Computed values

Q: What does r2SCAN+rVV10 give for the 121Sb Mössbauer parameters of tetragonal Sr$_{2}$SnSb$_{2}$ in P4/mbm?
A: The chemical isomer shift of antimony with respect to InSb is -0.59 mm/s, the electric quadrupole interaction parameter eQV_zz for antimony is 13.36 mm/s, the electric field gradient V$_{zz}$ at Sb is -30.5 ×10²¹ V/m² and the electric field gradient asymmetry η at the antimony nucleus is 0.64.

Q: What does r2SCAN+rVV10 give for the 121Sb Mössbauer parameters of triclinic cobalt(II) hexafluoroantimonate in P$\bar{1}$?
A: The chemical isomer shift of antimony with respect to InSb is 9.70 mm/s, the electric quadrupole interaction parameter eQV_zz for antimony is -2.25 mm/s, the electric field gradient V$_{zz}$ at Sb is 5.13 ×10²¹ V/m² and the electric field gradient asymmetry η at the antimony nucleus is 0.24.

Q: What does r2SCAN+rVV10 give for the 121Sb Mössbauer parameters of rhombohedral BaSn$_{2}$Sb$_{2}$ in R$\bar{3}$m?
A: The chemical isomer shift of antimony with respect to InSb is 0.18 mm/s, the electric quadrupole interaction parameter eQV_zz for antimony is 3.54 mm/s, the electric field gradient V$_{zz}$ at Sb is -8.08 ×10²¹ V/m² and the electric field gradient asymmetry η at the antimony nucleus is 0.00.

Q: What does r²SCAN give for the 121Sb Mössbauer parameters of trigonal Rb$_{3}$LaSb$_{2}$O$_{8}$ in P$\bar{3}$m1?
A: The chemical isomer shift of antimony with respect to InSb is 6.19 mm/s, the electric quadrupole interaction parameter eQV_zz for antimony is 5.69 mm/s, the electric field gradient V$_{zz}$ at Sb is -13.0 ×10²¹ V/m² and the electric field gradient asymmetry η at the antimony nucleus is 0.00.